crystal & case & theory & remark & −log₁₀ Ka (T = 25 °C) \\
\hline
the aqueous equilibrium [Ru(C2H6O7P2)(H2O)4]⁺ ⇌ [Ru(C2H5O7P2)(H2O)4] + H⁺ & ligand, in any protonation state: 1-hydroxyethane-1,1-diphosphonate & r²SCAN-D4/SMD//B3LYP-D4 with 12 explicit outer waters & the same calculation in ωB97M-V/SMD missed its lab check; the method's mean absolute error on like measurements is 2.6 log units & -1.1 \\